Calculated properties

compound & symmetry & system & theory & result \\
\hline
(11-20) VGaO$_{2}$ surface & R-3m & t$_{film}$ = 5.5 Å & PET-MAD-S 1.6 (machine-learned potential) & E$_{surf}$ 1.40 J m-2 \\
ordered InP$_{0.125}$As$_{0.875}$ & R3m & - & LDA & computed E$_{gap}$ (HOMO-LUMO) 0.000 eV \\